## In$_6$Se$_3$S$_2$ (C2/m), neutral S self-interstitial, 33-atom supercell, elemental reference states
hybrid DFT (HSE06) results
remark: doubtful: it includes the strain energy of another functional's geometry
defect formation energy: 0.1 eV

## Cd$_8$S$_7$Se (Pmm2), neutral missing Cd atom (site 1 of 6), 32-atom supercell, elemental reference states
DFT (PBEsol) results
defect formation energy: 3.8 eV

## Nb$_{12}$Pd$_3$In intermetallic (Pmmm), neutral missing Pd atom (site 1 of 2), 32-atom supercell, elemental reference states
DFT (r2SCAN) results
defect formation energy: 3.9 eV

## SrRhO6I (P312), neutral Cu interstitial, 27-atom cell, from the pure elements
DFT (PBEsol) results
defect formation energy: 2.0 eV

## SnGe$_{12}$Si$_3$ (P3m1), neutral missing Ge atom (site 5 of 12), 64-atom supercell, elemental reference states
DFT (LDA) results
remark: doubtful: it includes the strain energy of another functional's geometry
defect formation energy: 2.6 eV

## HfZrAsP (P-6m2), neutral Hf vacancy, 32-atom cell, from the pure elements
optB88-vdW results
remark: doubtful: it includes the strain energy of another functional's geometry
defect formation energy: 3.1 eV

## barium yttrium manganese sulfide BaYMnS$_4$ (P2$_1$/m), neutral antisite Mn on the Y sublattice, 28-atom supercell, elemental reference states
DFT (r2SCAN) results
defect formation energy: 4.6 eV

## VRu$_2$Zn intermetallic (Fm$\bar{3}$m), neutral antisite Ru on the Zn sublattice, 32-atom supercell, elemental reference states
DFT (r2SCAN) results
defect formation energy: 1.0 eV